First-principles data

1. MgCu4In in F-43m: LAK (remark: not checked against measurements) ballistic conductance per area (across the (001) plane) 0.851 ×10¹⁵ S/m², ballistic conductance per area (across the (110) plane) 0.897 ×10¹⁵ S/m², ballistic conductance per area (across the (111) plane) 0.855 ×10¹⁵ S/m², ballistic conductance per area (mean over all planes) 0.878 ×10¹⁵ S/m²
2. Heusler YPd2In, r2SCAN lattice parameters and atomic positions: HSE06 hybrid DFT (remark: the lattice has imaginary phonons at 295 K in one or more functionals) ballistic conductance per area (across the (001) plane) 0.680 ×10¹⁵ S/m², ballistic conductance per area (across the (110) plane) 0.720 ×10¹⁵ S/m², ballistic conductance per area (across the (111) plane) 0.759 ×10¹⁵ S/m²
3. CaHgSn in P63mc, r2SCAN lattice parameters and atomic positions: DFT (PBEsol) ballistic conductance per area (across the (0001) plane) 0.0840 ×10¹⁵ S/m², ballistic conductance per area (across the (10-10) plane) 0.139 ×10¹⁵ S/m², ballistic conductance per area (across the (11-20) plane) 0.141 ×10¹⁵ S/m², ballistic conductance per area (across the (10-11) plane) 0.131 ×10¹⁵ S/m²
4. NaPb3 in Pm-3m, r2SCAN structure: DFT (PBEsol) ballistic conductance per area (across the (001) plane) 0.684 ×10¹⁵ S/m², ballistic conductance per area (across the (110) plane) 0.739 ×10¹⁵ S/m², ballistic conductance per area (across the (111) plane) 0.751 ×10¹⁵ S/m²
5. CaPtSi in Pnma, DFT-r2SCAN optimised structure, b_0 < a_0 < c_0: r²SCAN + spin-orbit coupling ballistic conductance per area (across the (001) plane) 0.342 ×10¹⁵ S/m², ballistic conductance per area (across the (100) plane) 0.338 ×10¹⁵ S/m², ballistic conductance per area (across the (010) plane) 0.538 ×10¹⁵ S/m², ballistic conductance per area (across the (110) plane) 0.494 ×10¹⁵ S/m², ballistic conductance per area (across the (101) plane) 0.365 ×10¹⁵ S/m², ballistic conductance per area (across the (011) plane) 0.506 ×10¹⁵ S/m²
6. MnP-type IrSi in Pnma: HSE06 hybrid DFT (remark: not checked against measurements; the lattice has imaginary phonons at 295 K in one or more functionals) ballistic conductance per area (across the (001) plane) 0.298 ×10¹⁵ S/m², ballistic conductance per area (across the (100) plane) 0.163 ×10¹⁵ S/m², ballistic conductance per area (across the (010) plane) 0.674 ×10¹⁵ S/m², ballistic conductance per area (across the (110) plane) 0.587 ×10¹⁵ S/m², ballistic conductance per area (across the (101) plane) 0.222 ×10¹⁵ S/m², ballistic conductance per area (across the (011) plane) 0.623 ×10¹⁵ S/m²
7. LaCoAl4 in Pmma, relaxed using the r2SCAN functional, b the shortest axis and a the longest: r²SCAN + spin-orbit coupling ballistic conductance per area (across the (111) plane) 0.116 ×10¹⁵ S/m²
8. SrIn2 in P63/mmc, r2SCAN lattice parameters and atomic positions: r2SCAN meta-GGA ballistic conductance per area (across the (0001) plane) 0.0447 ×10¹⁵ S/m², ballistic conductance per area (across the (10-10) plane) 0.0780 ×10¹⁵ S/m², ballistic conductance per area (across the (11-20) plane) 0.0786 ×10¹⁵ S/m², ballistic conductance per area (across the (10-11) plane) 0.0725 ×10¹⁵ S/m²
9. YPd in Cmcm, crystal structure from r2SCAN, cell edges a, c, b in order of increasing length: HSE06 hybrid DFT ballistic conductance per area (across the (001) plane) 0.739 ×10¹⁵ S/m², ballistic conductance per area (across the (100) plane) 0.546 ×10¹⁵ S/m², ballistic conductance per area (across the (010) plane) 0.393 ×10¹⁵ S/m², ballistic conductance per area (across the (110) plane) 0.550 ×10¹⁵ S/m², ballistic conductance per area (across the (101) plane) 0.677 ×10¹⁵ S/m², ballistic conductance per area (across the (011) plane) 0.694 ×10¹⁵ S/m²
10. Pd5CdAs in P4/mmm, r2SCAN lattice parameters and atomic positions: r2SCAN meta-GGA ballistic conductance per area (across the (001) plane) 0.538 ×10¹⁵ S/m², ballistic conductance per area (across the (100) plane) 0.433 ×10¹⁵ S/m², ballistic conductance per area (across the (110) plane) 0.477 ×10¹⁵ S/m², ballistic conductance per area (across the (101) plane) 0.488 ×10¹⁵ S/m², ballistic conductance per area (across the (111) plane) 0.492 ×10¹⁵ S/m²
11. beta-W-type Nb3In, r2SCAN lattice parameters and atomic positions: LAK (remark: the lattice has imaginary phonons at 295 K in one or more functionals) ballistic conductance per area (across the (001) plane) 0.813 ×10¹⁵ S/m², ballistic conductance per area (across the (110) plane) 0.852 ×10¹⁵ S/m², ballistic conductance per area (across the (111) plane) 0.864 ×10¹⁵ S/m²
12. ScNiSi3 in Cmmm, after r2SCAN structural relaxation, unit cell with c < a < b: DFT (PBEsol) ballistic conductance per area (across the (001) plane) 0.460 ×10¹⁵ S/m², ballistic conductance per area (across the (100) plane) 0.483 ×10¹⁵ S/m², ballistic conductance per area (across the (010) plane) 0.235 ×10¹⁵ S/m², ballistic conductance per area (across the (110) plane) 0.476 ×10¹⁵ S/m², ballistic conductance per area (across the (101) plane) 0.445 ×10¹⁵ S/m², ballistic conductance per area (across the (011) plane) 0.454 ×10¹⁵ S/m²
13. pyrite-type PtBi2 in Pa-3, r2SCAN lattice parameters and atomic positions: HSE06 hybrid DFT (remark: without dispersion, so weakly bound layers or chains may lie too far apart) ballistic conductance per area (across the (001) plane) 0.245 ×10¹⁵ S/m², ballistic conductance per area (across the (110) plane) 0.241 ×10¹⁵ S/m², ballistic conductance per area (across the (111) plane) 0.239 ×10¹⁵ S/m²
14. Li2AuSb in F-43m, r2SCAN lattice parameters and atomic positions: LAK (remark: the lattice has imaginary phonons at 295 K in one or more functionals) ballistic conductance per area (across the (001) plane) 0.0574 ×10¹⁵ S/m², ballistic conductance per area (across the (110) plane) 0.0558 ×10¹⁵ S/m², ballistic conductance per area (across the (111) plane) 0.0534 ×10¹⁵ S/m²
15. CrB-type ScSi, after r2SCAN structural relaxation, unit cell with c < a < b: r2SCAN meta-GGA ballistic conductance per area (across the (001) plane) 0.819 ×10¹⁵ S/m², ballistic conductance per area (across the (100) plane) 0.251 ×10¹⁵ S/m², ballistic conductance per area (across the (010) plane) 0.321 ×10¹⁵ S/m², ballistic conductance per area (across the (110) plane) 0.269 ×10¹⁵ S/m², ballistic conductance per area (across the (101) plane) 0.628 ×10¹⁵ S/m², ballistic conductance per area (across the (011) plane) 0.773 ×10¹⁵ S/m²
16. CaCu5-type LaCu5: HSE06 hybrid DFT (remark: not checked against measurements) ballistic conductance per area (across the (0001) plane) 0.929 ×10¹⁵ S/m², ballistic conductance per area (across the (10-10) plane) 0.573 ×10¹⁵ S/m², ballistic conductance per area (across the (11-20) plane) 0.581 ×10¹⁵ S/m², ballistic conductance per area (across the (10-11) plane) 0.848 ×10¹⁵ S/m², ballistic conductance per area (mean over all planes) 0.740 ×10¹⁵ S/m²